hcp Ir | PBEsol+SOC | near-Fermi-level density of states (DOS, window half-width ≈ 0.2 eV): 1.136 states/eV per atom | ⟨v_F⟩: 5.012 10⁵ m/s
antiperovskite Mn3HgN | LDA (remark: not the ground state) | near-Fermi-level density of states (DOS, window half-width ≈ 0.2 eV): 1.133 states/eV per atom | DOS spin polarization near E_F: -15.79 % | largest on-site spin moment: 1.275 Bohr magnetons
BaAgC2 [P4/mmm] | HSE06 | near-Fermi-level density of states (DOS, window half-width ≈ 0.2 eV): 0.931 states/eV per atom
hcp Al | PBEsol | near-Fermi-level density of states (DOS, window half-width ≈ 0.2 eV): 0.411 states/eV per atom | ⟨v_F⟩: 15.07 10⁵ m/s
LaNi2P2 [No. 139], P = 7.5 GPa | r²SCAN | near-Fermi-level density of states (DOS, window half-width ≈ 0.2 eV): 0.348 states/eV per atom | ħω_p (directional average): 4.170 eV | ab-plane unscreened plasma frequency: 3.960 eV | c-axis Drude plasma frequency: 4.562 eV | bulk resistivity × MFP, directional mean: 14.87 10⁻¹⁶ Ω m² | product of resistivity and electron mean free path in the ab plane: 16.59 10⁻¹⁶ Ω m²
Ru2Al3 [No. 139], +2% uniaxial deformation along [100], cell otherwise fixed | r2SCAN-L | near-Fermi-level density of states (DOS, window half-width ≈ 0.2 eV): 0.268 states/eV per atom | E_strain: 5.222 meV atom⁻¹ | uniaxial stress (+ tensile, − compressive): 6.094 GPa
BaRuRhP2 [I-4m2] | LDA+SOC | near-Fermi-level density of states (DOS, window half-width ≈ 0.2 eV): 0.399 states/eV per atom
SrSc2In3 [No. 123], constrained to the CaSc2In3 lattice | HSE06 | near-Fermi-level density of states (DOS, window half-width ≈ 0.2 eV): 0.453 states/eV per atom